Computed values

Cd₃HgTe₆Zn₂ (space group Cm, #8) was studied in rev-vdW-DF2 (remark: doubtful: it includes the strain energy of another functional's geometry), where its ΔHf equals -0.34 eV per atom.
Al₂CoRu (space group Cmmm, #65) was studied in GAM, where its ΔHf equals -0.58 eV per atom.
CuS₂Y (space group Pnma, #62) was studied in r²SCAN, where its ΔHf equals -1.57 eV per atom.
C₂N₃Ti₂W₃ (space group P-6m2, #187) was studied in PBEsol, where its ΔHf equals -0.66 eV per atom.
Within optB88-vdW, CdHgMg₂Se₅Zn (space group Cm, #8) (remark: doubtful: it includes the strain energy of another functional's geometry) is found to have a ΔHf of -0.81 eV per atom.
Cl₄In₂NaTl (space group P2/m, #10) was studied in r²SCAN, where its ΔHf equals -1.24 eV per atom.
Within SCAN+rVV10, In2Ga2AlAs5 (space group I-4m2) is found to have a ΔHf of -0.36 eV per atom.
Within PBEsol, Au₂Cd₃Mg₃Pt₄ (space group I4/mmm, #139) is found to have a ΔHf of -0.52 eV per atom.